DFT results

Calculations on a cadmium-on-indium substitution (Cd_In) in bixbyite In2O3 (space group Ia-3) (on In bonded to 6 O at 2.19 Å on average, magnetization 2 μB per cell at charge +1 and 1 μB per cell at charge 0) with HSE06 + one-dimensional multiphonon theory (remark: the same atoms are lower as another defect; the host also self-traps holes; such values missed their lab check badly, and real capture can be far faster) yield a hole capture cross section by direct multiphonon emission at 300 K for the defect in charge state 0 of 5.1e-16 cm², a hole capture cross section by direct multiphonon emission at 150 K for the defect in charge state 0 of 8.1e-16 cm², a hole capture cross section by direct multiphonon emission at 450 K for the defect in charge state 0 of 3.8e-16 cm², a Cp (300 K, direct multiphonon capture, defect charge q = 0 before capture) of 2.7e-09 cm³/s and an Ea of the hole-capture cross-section σp(T) around 300 K (initial charge state q = 0) of -0.02 eV.